First-principles data

r2SCAN with the gap of G0W0 from r2SCAN, with independent particles predicts that hexagonal Al4SiC4 (gap: G0W0) has a highest principal refractive index n_max (λ → ∞) of 2.66 and an E0 (Wemple-DiDomenico model) of 6.9 eV.

r2SCAN+rVV10 with the gap of HSE06, with independent particles predicts that Zn3In2S6 (R3) has a highest principal refractive index n_max (λ → ∞) of 2.35 and an E0 (Wemple-DiDomenico model) of 6.4 eV.